Computed values

Formula, Symmetry, System, Functional, Remark, Result
LaCoC₂, Cc, "Mn substitutional on Co, 1-in-8 replacement", DFT-PBEsol, "doubtful: the moment doesn't fit the electron count, so bands are partly filled on this k-mesh", total spin magnetic moment of the cell 1.556 μB; largest atomic spin magnetic moment 1.457 μB
ZrNb₂MoS₈, P3m1, "neutral S vacancy defect (site 6 of 8), 36-site supercell", DFT-HSE06, -, total spin magnetic moment of the cell 7.538 μB; largest atomic spin magnetic moment 0.596 μB
Mo₃SnS₅Se₃, P3m1, "neutral Se-on-Mo antisite (next to 6 S), 36-site supercell", r²SCAN+rVV10, doubtful, total spin magnetic moment of the cell 0.179 μB; largest atomic spin magnetic moment 0.076 μB
Fr₂MnCl₄, I4/mmm, "neutral Mn vacancy defect, 28-site supercell", r²SCAN+rVV10, -, total spin magnetic moment of the cell 3 μB; largest atomic spin magnetic moment 4.493 μB
ZnO, F-43m, "Ni substituting for Zn, 1 in 27", WC, -, total spin magnetic moment of the cell 2.074 μB; largest atomic spin magnetic moment 1.501 μB
ScSeCl, -, "neutral Sc vacancy in a sheet, 36-atom cell", r²SCAN+D3(BJ)-ATM, -, total spin magnetic moment of the cell 1 μB; largest atomic spin magnetic moment 0.504 μB
Sr₂CrNbO₆, C2/m, "S substitutional on O (5-fold site), 1-in-18 replacement", N12, not the ground state, total spin magnetic moment of the cell 9 μB; largest atomic spin magnetic moment 2.643 μB
GdNbO₄, C2/c, "Au substitutional on Nb, 1-in-4 replacement", PBEsol+SOC, doubtful, total spin magnetic moment of the cell 27.81 μB; largest atomic spin magnetic moment 6.737 μB; magnitude of the largest atomic orbital magnetic moment 0.019 μB